DFT results

the in-layer Pd interstitial defect in free-standing ML 2H-MoS2 was studied in HSE06 hybrid DFT (remark: the same atoms are lower as another defect; such values missed their lab check), where its transition level above valence band (0/-1) equals 1.92 eV, its transition level below conduction band (0/-1) equals 0.30 eV and its transition level relative to the vacuum level (0/-1) equals -4.46 eV.

wurtzite AlN with Mg on 16.7% of the cation sites and Zr on 16.7% of the cation sites ((0001) film at +1% biaxial strain, one quasi-random Al32Mg8Zr8N48 cell, single domain) was studied in DFT-LDA (remark: not checked against measurements), where its piezoelectric constant e33 equals 2.99 C/m², its piezoelectric constant e31 equals -0.75 C/m², its piezoelectric constant e15 equals -0.27 C/m² and its piezoelectric constant e31,f of a clamped film equals -2.74 C/m².

Within harmonic transition-state theory on optB88-vdW//rev-vdW-DF2, the reaction acac* → CH3C(CH)O* + CH3CO* on Al-terminated RuAl(100) (acac: acetylacetonate) (remark: the same calculation in rev-vdW-DF2 missed its lab check on barriers) is found to have a log10 of the forward rate constant in s⁻¹ (200 °C) of 8.8, a log10 of the forward rate constant in s⁻¹ (300 °C) of 9.6, a log10 of the forward rate constant in s⁻¹ (400 °C) of 10.1 and a log10 of the backward rate constant in s⁻¹ (300 °C, per site at unit coverages) of 10.6.

The C_Si-V_Si associate in diamond cubic Si (Fd-3m) (charge -1, spin 1/2, about Cs symmetry) was studied in DD-PBE0 on HSE06 geometries, where its net spin on all the C atoms equals 0.03 electrons and its net spin on all the Si atoms equals 0.97 electrons.

(0001) cleavage through a layer of substitutional S on Ru sites in Ru (P6_3/mmc) (3.95 S per nm² or 1 per 4 primitive cells of the plane, neutral cell, cut between atomic planes 2.13 Å apart) was studied in PBEsol on rescaled r2SCAN geometries (remark: not checked against measurements), where its relaxed work of separation (both faces together) equals 4.65 J/m².

Ta,N-codoped polar orthorhombic ZrO2 (Pca2₁) with Ta on 12.5% of cation sites and N on 6.25% of anion sites (stress-free, one quasi-random Zr28Ta4O60N4 cell) was studied in HSE06 on r2SCAN+rVV10 geometries (remark: not checked against measurements), where its calculated band gap (counting any defect levels) equals 4.47 eV.

Within rev-vdW-DF2//r2SCAN+rVV10, the reaction ZnCl2(NH3)2* + 2 H* (on O) → Zn vacancy holding 2 H + ZnCl2(NH3)2(g) at a top Zn atom (originally bonded to 3 O) on clean w-ZnO(10-10) (1.34 nm² cell) (remark: not checked against measurements; a state may be metastable) is found to have a desorption energy of the etch product of 3.31 eV.

adsorbed GeH4 on bare Ta(110) (coverage 0.81 per nm², reacted: split into GeH (on Ta) and 3 × H (on Ta), 3 Ge-H bonds opened) was studied in r2SCAN+rVV10, where its net Bader charge on the adsorbate's original atoms equals -2.56 e and its work function change on adsorption equals -0.07 eV.

Within r2SCAN on HSE06 geometries, a Sn_Al center in corundum (Al2O3) (charge 0, spin 1/2, about C3 symmetry, nucleus: O with 4 Al at 1.86 to 2.01 Å, 3.2 Å from the atom with the most spin, mean of 3 alike) (remark: this charge is never the stable one; in a test radical the isotropic part was over 25% off the all-electron value) is found to have an isotropic ¹⁷O hyperfine coupling a of -8.11 MHz and an axial ¹⁷O hyperfine coupling b (A∥ = a + 2b) of -1.19 MHz.

Within RPBE//r2SCAN+rVV10, the reaction Li* + F* + HCOOH(g) → Li(HCOO)* + HF(g) at a top Li atom (originally bonded to 5 F) on LiF(100) surface (1.18 nm² cell) (remark: not checked against measurements) is found to have a reaction energy of the ligand's uptake of 0.85 eV.

Within RPBE ΔSCF on r2SCAN+rVV10 geometries, an O atom (bonded to C, and to Ti of the surface; accepting an H bond from O) of intact adsorbed hexafluoroacetylacetone (enol) on TiN(111) with a complete O monolayer at the would-be N positions and 1/3 ML of H bound to O (coverage 1.08 per nm²) (remark: not checked against measurements; an idealized termination; a bond of the surface opens) is found to have a core-level O 1s binding-energy shift (relative to O bonded to C in gaseous Hhfac, after adding the adsorbate-free surface's work function) of -3.89 eV.

Within r2SCAN-D4//ωB97X-D3(BJ), the gas-phase dissociation SnH3Me → SnH3 + CH3 (remark: not checked against measurements) is found to have a bond dissociation energy at 0 K of 2.66 eV.

the elementary step AlH(CH3)2* + * → Al(CH3)2* + H* on Al3Ti(110) with Al termination was studied in RPBE//rev-vdW-DF2 (remark: this method puts whole depositions too far uphill), where its reaction energy (each species adsorbed separately) equals 0.05 eV.

Within TASK, a V_O–2H complex near the a-SiO2/a-InGaZnO4 interface in model 2 (5.7 Å into the amorphous SiO2 from interface 1) (remark: one site in one model; shallow levels aren't counted; the passivant doesn't stay bonded at the defect; includes a wider rearrangement of the stack; its depth differs with its charge) is found to have a stable charge with the Fermi level at the VBM of amorphous InGaZnO4 of 4 e and a stable charge with the Fermi level at the CBM of amorphous InGaZnO4 of 0.00 e.

Within scalar-relativistic LDA, an isolated neutral Cu–Bi atom pair (lowest electronic state found, head-on collision, by centre-of-mass energy) (remark: not checked against measurements) is found to have a distance of closest approach (at 300 eV) of 0.912 Å, a distance of closest approach (at 1000 eV) of 0.674 Å and a distance of closest approach (at 3000 eV) of 0.4967 Å.

intermetallic SrAu3Al2 (Pnma) (r2SCAN structure, axes b < c < a) was studied in DFT (PBEsol), where its mean Fermi velocity equals 4.99 ×10⁵ m/s.

Within PBEsol + Boltzmann transport with a constant mean free path, eta-phase (Ni2Nb3Si) (r2SCAN structure) (remark: not checked against measurements) is found to have a transverse orbital magnetoresistance Δρ/ρ (averaged over three axes, with field times mean free path at 100 T nm) of 7.0 %, a transverse orbital magnetoresistance Δρ/ρ (averaged over three axes, with field times mean free path at 1000 T nm) of 120 %, a longitudinal orbital magnetoresistance Δρ/ρ (averaged over three axes, with field times mean free path at 100 T nm) of 4.0 % and a longitudinal orbital magnetoresistance Δρ/ρ (averaged over three axes, with field times mean free path at 1000 T nm) of 40 %.

oxygen substituting for nitrogen at the 180-degree domain wall on (21-30) in wurtzite AlN (an IDB* with a kink every 2½ cells, whose step moves those kinks, charge +1, one defect per 123 Å² of wall) was studied in r2SCAN+rVV10 (remark: not checked against measurements; uncorrected for its images' field, which can attract the wall), where its barrier for the wall to step through the defect (easier direction) equals 1.106 eV, its barrier for the wall to step through the defect (harder direction) equals 1.109 eV, its highest overall climb for the wall to pass the defect (easier direction) equals 1.661 eV and its highest overall climb for the wall to pass the defect (harder direction) equals 1.677 eV.

The reaction Mo(PhEt)2 → Mo(PhEt)* + PhEt* (Mo(PhEt)2 = bis(ethylbenzene)molybdenum) at a full inhibitor layer of acetylacetone (enol) (bound by Hacac → C5H7O2* + ½ H2; 3.3 per nm²), less one molecule per cell, on bare (110) face of molybdenum (1.54 nm² cell) was studied in rev-vdW-DF2//r2SCAN+rVV10 (remark: not checked against measurements; a spectator ligand has slipped on or left its metal; other bonds change too), where its reaction energy (from the separated reactants to the adsorbed products) equals -0.36 eV.

the elementary step SiClI3* + * → SiI3* + Cl* on TaSi2(10-12) with Si termination was studied in harmonic transition-state theory on optB88-vdW//rev-vdW-DF2 (remark: the same calculation in rev-vdW-DF2 missed its lab check on barriers; the path may rise further; only an estimate, as no saddle converged; further bonds break past the saddle), where its log10 of the forward rate constant in s⁻¹ (200 °C) equals 10.1, its log10 of the forward rate constant in s⁻¹ (300 °C) equals 10.5, its log10 of the forward rate constant in s⁻¹ (400 °C) equals 10.8, its log10 of the backward rate constant in s⁻¹ (300 °C, per site at unit coverages) equals -1.0 and its log10 of the reaction probability per collision from the gas (300 °C) equals -0.5.

Within binary-encounter-Bethe (BEB) theory on Hartree-Fock orbitals with an ωB97M-V threshold, gaseous RhF4 (name: rhodium tetrafluoride) (remark: not checked against measurements; Hartree-Fock's electronic state may differ from DFT's) is found to have an electron-impact ionization rate coefficient (Maxwellian electrons, kT = 2 eV) of 9.1e-18 m³/s, an electron-impact ionization rate coefficient (Maxwellian electrons, kT = 3 eV) of 1.8e-16 m³/s, an electron-impact ionization rate coefficient (Maxwellian electrons, kT = 5 eV) of 2.5e-15 m³/s and an electron-impact ionization rate coefficient (Maxwellian electrons, kT = 10 eV) of 2.4e-14 m³/s.

Within ωB97X-D3(BJ), gaseous CF3CH=CHCF3⁺ (doublet, cation of: (E)-1,1,1,4,4,4-hexafluoro-2-butene) is found to have a Hirshfeld spin population on each C atom that bears no H of 0.03 and a Hirshfeld spin population on each CH group of 0.42.

Within r2SCAN+rVV10, the reaction Si-CH3 + HF → Si-F + CH4 of one molecule with one Si-CH3 bond in organosilicate glass (SiCOH) with one methyl group to each Si (modelled as Si22C22O33H66) (at one 1.84 Å bond picked as typical, with the attacked Si bonded to 3 O and 1 C, and the leaving C to 3 H and 1 Si at angles of 110°, 111° and 113° to the bond, before the molecule comes) (remark: the glass is a bond-switching model) is found to have a Bader charge of the attacked Si of 3.15 e and a Bader charge of the leaving C of -0.75 e.

the second transition state in the aqueous oxidation of the Si-As bond of SiH2(OH)-AsH2 (a cluster model of arsenic-doped silicon) by peracetic acid (3 further explicit waters, etchant at 1 mol/L, multistep oxidation; at this point: Si-O forms) was studied in ωB97M-V/SMD//B3LYP-D4, where its Si-As Wiberg bond order (bond to the leaving group) equals 0.76, its intrinsic atomic orbital charge on the central Si equals 1.03 e, its intrinsic atomic orbital charge on the leaving As equals 0.92 e and its Si-O Wiberg bond order (forming bond) equals 0.12.